Formula, Space group, System, Theory, Remark, Result
(100) Y3Sc2InN6 surface, #12, film 5.0 angstroms in thickness, TM, -, theoretical band gap 0.0 eV
Fe2NiAl3, #123, "Pb-on-Al substitution (Pb_Al) (next to 6 Al and 8 Fe), 1/12 substitution", r²SCAN, -, density of states within about 0.4 eV of the Fermi level 0.626 states/eV per atom; spin polarisation near the Fermi level -43.00 %; largest spin moment on one atom 0.395 μB
Ni2AgCuAl6, P3m1, -, MACE-MPA-0 (machine-learned potential), -, formation energy -0.3 eV per atom
CsCu3STe, #8, -, PBEsol, -, theoretical band gap 1.1 eV
(11-20) CaIr2O6 surface, #162, film 7.9 angstroms in thickness, HSE06, -, largest spin moment on one atom 0.731 μB
MgLa2, Cmcm, "(001) surface, 14.3 Å film", HSE12s, "doubtful: the cells may differ in a second way, such as a distortion that only some of them made, so their differences needn't come from the stated change", work function 3.1 eV
Fe4CoAl2, #166, -, EAM (force field), -, shear modulus (Hill average) 65.54 GPa; Young's modulus (Hill average) 169.5 GPa; elastic constant C11 249.3 GPa; elastic constant C12 96.14 GPa; elastic constant C13 74.17 GPa; elastic constant C33 243.8 GPa
karelianite (V2O3), -, "(11-20) slab, film 9.5 angstroms in thickness", r²SCAN, -, surface energy 1.5 J/m²
Ca2AgZn3Sn4, #115, "neutral Sn-site vacancy (V_Sn) (site 1 of 3), supercell of 30 atoms", HSE06, doubtful: a label or description may not fit the structure that was computed, density of states within about 0.4 eV of the Fermi level 0.294 states/eV per atom
BiInO3, #62, -, PBEsol, -, theoretical band gap 2.4 eV
Ag2Zn3Al2, #12, "neutral Zn-site vacancy (V_Zn) (next to 4 Ag, 3 Al and 5 Zn), supercell of 28 atoms", SOGGA, -, density of states within about 0.4 eV of the Fermi level 0.324 states/eV per atom
Ge2SbSe3, P21/m, -, rVV10, -, bulk modulus 24 GPa